Simulation summary

Task: estimate the r2SCAN on r2SCAN+rVV10 geometries result for a free-standing (001) slab of tetragonal (P42/nmc) ZrO2 with 6 cation layers (atomic oxygen chemisorbed as peroxide, 1 per side in each 26 Å² surface cell, axes of the 3.6 × 3.6 × 5.2 Å cell) (remark: not checked against measurements; the bare film is only metastable).
Answer: reaction energy per O added to the bare film as a peroxide from O2 (negative if favourable) 0.054 eV

Task: estimate the PBEsol ΔSCF on r2SCAN+rVV10 geometries result for a surface O atom (bonded to Si, and to Sb of the adsorbate; 0.4 Å below the adsorbate-free surface's top heavy atom; one of 2 alike) beside the adsorbed product of the step O-H* + O-SbCl2* → (O)2SbCl* + HCl (earlier: SbCl3 binds at O-H and loses Cl as HCl) on amorphous SiO2 with 4.1 OH per nm² (coverage 0.69 per nm²) (remark: its lab check passed, but had no case like this; one small patch, and a learned potential made the glass; the surface is metastable, as it has a lower form; the product may have lower forms; less sure, as electrons probably drifted into a level that the hole pulls down).
Answer: BE(O 1s) relative to E_vac of the surface prior to adsorption (single-line experimental calibration) 537.47 eV and O 1s CLS relative to the substrate component -0.69 eV

Q: What does r2SCAN ΔSCF on r2SCAN+rVV10 geometries give for an N atom (in C6H18N3Zr; bonded to 2 C and Zr; one of 3 alike) of the adsorbed product of the step O-H* + Zr(NMe2)4 → O-Zr(NMe2)3* + HNMe2 on non-crystalline HfO2 carrying 6.7 OH per nm² of surface (adsorbed at an areal density of 0.84/nm²) (remark: not checked against measurements; one small patch, and a learned potential made the glass; the product may have lower forms)?
A: The N 1s binding energy shift with respect to N bound to 2 C and one Zr in gas-phase TDMAZr is -1.01 eV, the initial-state contribution to the N 1s core-level shift relative to N bonded to 2 C and Zr in gas-phase Zr(NMe2)4 is -0.07 eV and the ΔE_FS, final-state part of the N 1s CLS referenced to N bound to 2 C and Zr in gaseous Zr(N(CH3)2)4 is -0.94 eV.

Task: estimate the optB88-vdW//rev-vdW-DF2 result for the HCOO adsorbate on Ir(111) precovered with ethylcyclopentadienyl at an areal density of 1.9 nm⁻² (1.61 nm² of surface per periodic cell) (remark: the same calculation in rev-vdW-DF2 missed its lab check on clean surfaces).
Answer: ΔE_form with H2O, CH4 and H2 gases as the energy reference 1.04 eV

Q: What does ωB97M-V/SMD//B3LYP-D4 give for the aqueous reaction Si(CH3)2(OSiH3)(C(CH3)3) + H3PO4 → Si(CH3)2(C(CH3)3)(OP(O)(OH)2) + SiH3(OH) (undissociated molecules at 1 mol/L in pure water, no explicit solvent) (remark: checked against only a few measurements)?
A: The change in Gibbs energy on reaction at 25 °C is -1.8 kJ mol⁻¹ and the electronic energy difference ΔE_el (products minus reactants) is -7.5 kJ mol⁻¹.

Task: estimate the r2SCAN meta-GGA result for a Zn atom (with a share of the trapped electrons; neighbours O at 1.94, 1.99 and 2.00 Å; nearest metal In at 2.82 Å; 3.69 Å from the defect) at interstitial H (charge -1; as a hydroxyl; nearest metals Ga at 2.5 Å, In at 2.7 Å, In at 2.8 Å, In at 3.0 Å and Ga at 3.0 Å) in non-crystalline In–Ga–Zn oxide with [In]:[Ga]:[Zn] = 2:3:1 (remark: not checked against measurements; a learned potential made the glass; it may ionize in a larger cell; metals trap two of the electrons, and in HSE06 such forms are almost never as stable as charge +1; without the cell's charged background, about 0.2 eV higher per unit of positive charge; with the core hole its sign may differ).
Answer: Zn 1s XPS binding energy shift (initial-state approximation) referenced to the mean of all Zn sites in the defect-free film 0.32 eV and initial-state Zn 1s core-level binding energy shift relative to the same atom in the defect-free structure 0.77 eV

Q: What does r2SCAN meta-GGA give for a Ga vacancy near the interface of Al2O3 on In0.5Ga0.5As(110) (5.0 Å into the In0.5Ga0.5As from interface 1, the upper (110) face of In0.5Ga0.5As against Al2O3, at a site bonded to 4 As) (remark: one site in one model; a metastable level in HSE06; includes a wider rearrangement of the stack; not converged with the cell's size; the same calculation in HSE06 missed its lab check)?
A: The Fermi level position above the In0.5Ga0.5As VBM where the stable charge state changes between -2 and -3 is 0.16 eV.

Q: What does ωB97X-D3(BJ) give for the TS for the homogeneous vapor-phase exchange of ligands that converts AlH(CH3)2 and GeH4 into AlH2(CH3) and GeH3CH3 (on the singlet surface)?
A: The Al···C separation in the bond undergoing cleavage is 2.09 Å, the MBO(Al–C) for the breaking bond is 0.65, the Ge···H separation in the bond undergoing cleavage is 1.82 Å, the MBO(Ge–H) for the breaking bond is 0.39, the forming Al–H bond length is 1.66 Å and the Mayer bond order of the developing aluminum–hydrogen bond is 0.50.

Task: estimate the rev-vdW-DF2 with HSE06 band edges result for lead substituting for gallium in GaAlSb2 (#115) (ordered structure, atoms exchanged with the bulk elements) (remark: not checked against measurements).
Answer: formation energy (E_F = E_g/2) 1.27 eV and favoured charge state with the Fermi energy at the middle of the band gap 1 e

Q: What does r2SCAN meta-GGA give for a vacancy of Zn next to interstitial H in zinc-blende ZnS (F-43m) (charge -1, C3v symmetry, local vibrational mode: the highest of 3, mainly a stretch of S-H)?
A: The harmonic frequency shift on replacing the defect's hydrogen with deuterium is -704.6 cm^-1, the H/D wavenumber ratio in the harmonic approximation on deuteration of the defect is 1.392 and the Δω_harm (³²S → ³⁴S, one S at 1.36 Å from the defect H atom) is -2.2 cm^-1.

Q: What does LAK + Landauer transport give for the fcc Rh(001)/F/fcc Rh(001) junction with 6.9 F atoms per nm² (written bottom/top, parallel close-packed rows) (remark: the same calculation in r2SCAN missed its lab check on sharp joins of pure metals; an idealized interface)?
A: The specific resistance is 0.370 fΩ m², the R̄ is 47.1 % and the Landauer conductance per unit cross-sectional area is 1.273 ×10¹⁵ S/m².

Task: estimate the r2SCAN meta-GGA result for an O atom (bonded to 2 In and 2 Ga; to 1 In and 2 Ga without the defect; 3.03 Å from the defect) at interstitial H (charge -1; as H on metal; nearest metals Ga at 1.5 Å, In at 2.3 Å, Ga at 2.3 Å, Ga at 3.5 Å and Ga at 3.5 Å) in amorphous InGaO_x (In/Ga = 1/5) (remark: such values missed their lab check; a learned potential made the glass; usually not the lowest form at this charge; includes a lasting rearrangement of the glass).
Answer: C_Q (e²qQ/h) of ¹⁷O -4.88 MHz and electric field gradient asymmetry parameter 0.41

Task: estimate the r2SCAN meta-GGA result for As-substituted ZnSe (F-43m, 1.56% As occupancy on the Se site, 3.4×10²⁰ cm⁻³) (neutral dopants arranged periodically, fixed undoped r2SCAN cell, without spin-orbit interaction) (remark: not checked against measurements; its carriers are neither clearly free nor bound; the valence band edge is ill-defined).
Answer: calculated mean energy of the in-gap impurity band above the valence band maximum 0.08 eV, calculated energy of the in-gap impurity band bottom with respect to the valence band edge 0.05 eV, calculated E_top − E_VBM for the impurity band in the gap 0.15 eV, occupancy of the in-gap impurity band 72 %, percentage arsenic character of the dopant-induced band in the gap 15 % and projection of the in-gap impurity band onto the atoms adjacent to As 12 %

Task: estimate the PW6B95-D3(BJ)//ωB97X-D3(BJ) result for the homogeneous gas-phase ligand metathesis IrH(CO)4 + SiH3N(CH3)2 → Ir(N(CH3)2)(CO)4 + SiH4 (remark: not checked against measurements).
Answer: 298 K reaction enthalpy 142.5 kJ mol⁻¹

Q: What does r2SCAN ΔSCF on r2SCAN+rVV10 geometries give for a surface Si atom (bonded to 3 Si, and to I of the adsorbate; 1.5 Å below the adsorbate-free surface's top heavy atom) beside reacted SiH2I2 (split into FH2ISi (with F from the slab, with no bond to the surface) and I (on Si)) on dimerized Si(100) (2×1) with a monolayer of F, one on each dimer atom (adsorbed at an areal density of 0.85/nm²) (remark: its lab check passed, but had no case like this; other products may be lower)?
A: The BE(Si 2p3/2) relative to E_vac of the surface prior to adsorption (single-line experimental calibration) is 106.18 eV, the Si 2p3/2 CLS relative to the substrate component is 0.63 eV, the Si 2p3/2 initial-state shift vs. the substrate line is 0.50 eV and the final-state (screening) contribution to the Si 2p3/2 binding energy shift from the substrate line is 0.13 eV.

Q: What does DFT-LDA give for Hf0.25Zr0.75O2 + 3.12 at.% Sr (cation basis), orthorhombic Pbca, antipolar, with 1.56% of O sites empty to balance the dopant charge (0 GPa, Zr24Hf7SrO63 quasirandom supercell, single configuration) (remark: not checked against measurements)?
A: The calculated band gap E_g (counting any defect levels) is 3.7 eV.

Task: estimate the DD-PBE0 on HSE06 geometries result for N on O's site next to N on O's site in Si2N2O (Cmc21) (charge -1, spin 1/2, about Cs symmetry, nucleus: O with 2 Si at 1.62 Å, 5.19 Å from the atom with the most spin, mean of 2 alike) (remark: this charge is never the stable one).
Answer: isotropic part of the ¹⁷O hyperfine tensor -2.24 MHz, ¹⁷O anisotropic HFCC A_aniso (A∥ = A_iso + 2A_aniso) -0.36 MHz, C_Q(¹⁷O) -5.35 MHz and Voronoi spin population of the atom 0.002 electrons

Q: What does G0W0@ωB97X-D3(BJ)//ωB97X-D3(BJ) give for gaseous GaCl2(NC4H8) (name: dichloro(pyrrolidino)gallium) (remark: not checked against measurements)?
A: The E_B of occupied level 2 (numbered from the HOMO, degenerate levels grouped) is 11.7 eV, the E_B of occupied level 3 (numbered from the HOMO, degenerate levels grouped) is 11.7 eV, the E_B of occupied level 4 (numbered from the HOMO, degenerate levels grouped) is 12.1 eV, the E_B of occupied level 5 (numbered from the HOMO, degenerate levels grouped) is 12.3 eV, the E_B of occupied level 6 (numbered from the HOMO, degenerate levels grouped) is 12.3 eV and the E_B of occupied level 7 (numbered from the HOMO, degenerate levels grouped) is 12.5 eV.

Q: What does LAK on r2SCAN geometries give for an O atom (bonded to 3 Ga; 2.84 Å from the defect) at an O vacancy (charge +2; the missing O was bonded to 2 Ga and 1 Zn; nearest metals Zn at 1.9 Å, Ga at 2.5 Å, Ga at 2.8 Å, Ga at 2.8 Å and Ga at 3.2 Å) in amorphous GaZnO_x (Ga/Zn = 2/1) (remark: such values missed their lab check; a learned potential made the glass)?
A: The C_Q (e²qQ/h) of ¹⁷O is 5.70 MHz.

Task: estimate the harmonic transition-state theory on RPBE//rev-vdW-DF2 result for the reaction Ru(dmbd)(CO)3* + O* → Ru(CO)3* + CH3C(CH2)C(CH3)CH2O* on Ru(10-15) (dmbd: 2,3-dimethylbutadiene) (remark: the barrier may be far too high, as the path may not begin at the reactant's lowest pose).
Answer: 200 °C forward rate constant per site at unit coverages, log10(k/s⁻¹) -6.3, 300 °C forward rate constant per site at unit coverages, log10(k/s⁻¹) -2.8, 400 °C forward rate constant per site at unit coverages, log10(k/s⁻¹) -0.3 and log10 of the backward rate constant in site⁻¹ s⁻¹ at 300 °C and unit coverages -4.9

Q: What does r2SCAN+rVV10 give for CF2 on Ge(100)-(2×1) where every dimer carries one SH on one atom and one H on the other, the SH always on the same side of the row (molecular adsorption, coverage 0.78 nm⁻²) (remark: not checked against measurements; at best metastable, as a reacted form is lower in r2SCAN+rVV10)?
A: The binding energy to the surface (negative if bound) is -0.26 eV.

Q: What does scalar-relativistic LDA give for a free pair of neutral lutetium atoms (lowest electronic state found, relative to the separated-atom limit) (remark: not checked against measurements)?
A: The two-body interaction energy at 1.5 Å separation is 23.66 eV, the two-body interaction energy at 1.6 Å separation is 15.06 eV, the two-body interaction energy at 1.8 Å separation is 5.844 eV, the two-body interaction energy at 2 Å separation is 1.850 eV, the two-body interaction energy at 2.2 Å separation is 0.115 eV and the two-body interaction energy at 2.4 Å separation is -0.991 eV.

Task: estimate the harmonic transition-state theory on rev-vdW-DF2 result for the reaction AlH2(Cp)* → AlH2* + (Cp)* on Al/Cu-terminated η2-CuAl(001) (axes b < c < a) (remark: this method missed its lab check on barriers; the saddle has no imaginary mode on a rigid slab).
Answer: log10 of the forward rate constant in s⁻¹ at 200 °C 7.2, log10 of the forward rate constant in s⁻¹ at 300 °C 8.0, log10 of the forward rate constant in s⁻¹ at 400 °C 8.6, log10 of the backward rate constant in site⁻¹ s⁻¹ at 300 °C and unit coverages 6.7 and log10 of the reactive sticking coefficient at 300 °C 0.0

Task: estimate the HSE06 on r2SCAN geometries result for a Zn atom (bonded to 5 O; 3.35 Å from the defect) at interstitial H (charge -1; as H on metal; nearest metals Ga at 1.6 Å, Ga at 1.6 Å, Ga at 2.5 Å, Ga at 3.1 Å and Ga at 3.3 Å) in non-crystalline In–Ga–Zn oxide with [In]:[Ga]:[Zn] = 1:4:1 (remark: such values missed their lab check; a learned potential made the glass; usually not the lowest form at this charge; includes a lasting rearrangement of the glass; the sign means little, as η is near 1).
Answer: nuclear quadrupole coupling constant C_Q of ⁶⁷Zn -14.3 MHz

Q: What does r2SCAN meta-GGA give for an In atom (bonded to 5 O; 2.87 Å from the defect) at interstitial H (charge +1; as a hydroxyl; nearest metals Zn at 2.4 Å, Ga at 2.5 Å, In at 2.6 Å, In at 2.8 Å and In at 2.9 Å) in non-crystalline In–Ga–Zn oxide with [In]:[Ga]:[Zn] = 4:1:1 (remark: such values missed their lab check, which had only other elements; a learned potential made the glass)?
A: The ¹¹⁵In quadrupolar coupling constant C_Q is 104 MHz and the electric field gradient asymmetry parameter is 0.66.

Q: What does LC-ωPBE-D3(BJ)/SMD//B3LYP-D4 give for the aqueous oxidation of the Si-Si bond of SiH(OH)-SiH2 in the ring SiH(OH)(SiH2)5 (a cluster model of amorphous silicon) by HO2⁻ (3 further explicit waters, etchant at 1 mol/L, multistep oxidation) (remark: this method missed its lab check; the change with temperature is unreliable)?
A: The log10 of the Eyring rate constant per bond (s⁻¹) at 80 °C and 1 M etchant is 4.7.

Task: estimate the r2SCAN meta-GGA result for a Zn atom (bonded to 5 O; to 4 O without the defect; 2.49 Å from the defect) at interstitial H (charge -1; as a hydroxyl; nearest metals Zn at 2.3 Å, Zn at 2.5 Å, Zn at 2.5 Å, Zn at 2.6 Å and Ga at 2.9 Å) in non-crystalline In–Ga–Zn oxide with [In]:[Ga]:[Zn] = 1:1:4 (remark: not checked against measurements; a learned potential made the glass; it may ionize in a larger cell; metals trap two of the electrons, and in HSE06 such forms are almost never as stable as charge +1; includes a lasting rearrangement of the glass; without the cell's charged background, about 0.2 eV higher per unit of positive charge; with the core hole its sign may differ).
Answer: Zn 1s XPS binding energy shift (initial-state approximation) referenced to the mean of all Zn sites in the defect-free film -0.06 eV and initial-state Zn 1s core-level binding energy shift relative to the same atom in the defect-free structure 0.05 eV

Task: estimate the PBEsol on r2SCAN+rVV10 geometries result for a free-standing (101) slab of tetragonal (P42/nmc) ZrO2 with 6 cation layers (indexed on a 3.6 × 3.6 × 5.2 Å cell, clean, co-doped with 1 La for Zr and 1 F for O per 45 Å² cell in the second cation layer) (remark: not checked against measurements).
Answer: solution energy of lanthanum for host + hexagonal La2O3 + HF → La-doped host + monoclinic ZrO2 + H2O -1.118 eV per La and E_vac offset change vs. undoped film (dopant-side face − far face) 0.25 eV

Q: What does PBEsol on rescaled r2SCAN geometries give for a free-standing [100] NW (diameter 0.42 nm) of Nb3Al (#223) (wire stoichiometry AlNb3, 4 atoms in the 1D unit cell) (remark: not checked against measurements)?
A: The formation energy per atom relative to the parent bulk crystal at 0 K is 2.826 eV atom⁻¹ and the excess energy per unit nominal surface area at 0 K is 2.71 J/m².

Q: What does r2SCAN on HSE06 geometries give for interstitial Mo in wurtzite GaN (P63mc) (charge +3, spin 3/2, about Cs symmetry, nucleus: Ga with 4 N at 1.93 to 2.00 Å, 3.68 Å from the atom with the most spin, mean of 2 alike)?
A: The ⁶⁹Ga quadrupole coupling constant is 15.0 MHz and the Voronoi spin population of the atom is 0.010 electrons.

Task: estimate the binary-encounter-Bethe (BEB) theory on Hartree-Fock orbitals with an ωB97M-V threshold result for gaseous Sb(NMe2) (name: (dimethylamido)antimony) (remark: this method missed its lab check; a ground state's spin is unsure).
Answer: σ_max (total electron-impact ionization) 12.6 Å²

Task: estimate the PBE0-D4//rev-vdW-DF2 result for solid Cr(C10H16Si)(CO)3 (C10H16Si has SMILES Cc1ccc([Si](C)(C)C)cc1) (molecular crystal, space group P21/c, 4 formula units per primitive cell) (remark: the same calculation in rev-vdW-DF2 missed its lab check on differences between like compounds).
Answer: electronic energy change on sublimation (no vibrational terms) 110.6 kJ mol⁻¹, estimated sublimation enthalpy ΔH_sub at 298 K (static ΔE_sub − 2RT) 105.6 kJ mol⁻¹ and dispersion component (D4) of the static energy of sublimation 108.0 kJ mol⁻¹